Simulation summary

intermetallic Ta8Ru [#139], (100) surface plane, 9.7 Å thin film by r2SCAN+SOC => density of states within about 0.2 eV of the Fermi level 0.885 states/eV per atom
SnTe3 (tin telluride) [#129], (100) surface plane, 11.0 Å thin film by v2-sregTM => work function 4.46 eV
intermetallic Ca2Cu3 [#164] by vdW-DF-cx (remark: without LO-TO splitting) => top optical phonon 251 cm-1
Sc3GaAlN5 (scandium gallium aluminum nitride) [#44], (010) surface plane, 8.8 Å thin film by DFT-r2SCAN => ionization energy 4.13 eV
C2 Ge1 Nb4 Sb1 [#187], point defect Si_Ge, substitution level 1/4 by DFT-HSE06 => density of states within about 0.4 eV of the Fermi level 0.371 states/eV per atom
Ba3Sr2Pd [Immm], In substituting for Pd, 16.7% In by DFT-r2SCAN => density of states within about 0.4 eV of the Fermi level 1.090 states/eV per atom
Ba6IrPt2 [R-3], Ca substituting for Ba, 1 in 24 by vdW-DF-C09 (remark: doubtful: it includes the strain energy of another functional's geometry) => substitution energy -0.13 eV
Bi2 S1 Se2 [#8] by BEEF-vdW => volume 31.0 Å³/atom
SrCaCd2P3 (strontium calcium cadmium phosphide) [#8] by DFT-HSE06 => computed band gap 1.18 eV
AgAlS2 (silver aluminium sulfide) [#156], point defect Ge_Al, doped with 25% germanium by DFT-r2SCAN => lattice constant a 3.551 Å, lattice constant c 6.837 Å, mean distance from the doped site to its 6 nearest neighbours 2.512 Å, change in volume per atom 1.724 %
Sc7Ga3N2 (scandium gallium nitride) [#65], neutral point defect Ga_i, supercell size: 24 atoms by DFT-r2SCAN => density of states within about 0.4 eV of the Fermi level 0.444 states/eV per atom
AlB2-type MgB2 [P6/mmm], F substituting for B, 1 in 48 by DFT (LDA) (remark: doubtful: it includes the strain energy of another functional's geometry) => substitution energy -1.57 eV
WCoNi2 [I4/mmm], Cu substituting for Ni, 1 in 18 by OFR2 (remark: doubtful: it includes the strain energy of another functional's geometry) => substitution energy 0.55 eV
MgZnSe2 [I-42d], (110) surface, 4.1 Å film by OFR2 => ionization energy 6.14 eV
NbPdSi (niobium palladium silicide) [#62], (110) surface plane, 4.9 Å thin film by r2SCAN+rVV10 (remark: doubtful: it includes the strain energy of another functional's geometry) => surface energy 2.51 J/m2
At1 Cs1 Mn1 O6 [#149] by DFT-HSE06 (remark: doubtful) => computed widest gap near the Fermi level 2.068 eV
RbKMgH4 (rubidium potassium magnesium hydride) [#107], (100) surface plane, 4.1 Å thin film by PET-MAD-S 1.6 (machine-learned potential) => surface energy 0.36 J/m2
rhombohedral perovskite LaCuO3 by optB88-vdW => density of states within about 0.4 eV of the Fermi level 0.255 states/eV per atom
CuPtSb [F-43m], (110) surface, 6.4 Å film by r2SCAN+SOC => computed band gap 0.00 eV
TiNbAlN (titanium niobium aluminum nitride) [#187] by DFT-PBEsol => computed band gap 0.00 eV
intermetallic Pt5Cu3 [#166] by r2SCAN+SOC => density of states within about 0.4 eV of the Fermi level 0.681 states/eV per atom
intermetallic PdZn3 [#221] by DFT-r2SCAN => density of states within about 0.2 eV of the Fermi level 0.272 states/eV per atom, mean Fermi velocity 12.29 10⁵ m/s
La5Ag2Sb [I4/mcm], Mg substituting for Ag, 1 in 8 by DFT-r2SCAN => density of states within about 0.4 eV of the Fermi level 1.187 states/eV per atom
Mg3Y3PtSi2 (magnesium yttrium platinum silicide) [#157], point defect As_Si, substitution level 1/12 by DFT-HSE06 => density of states within about 0.4 eV of the Fermi level 0.241 states/eV per atom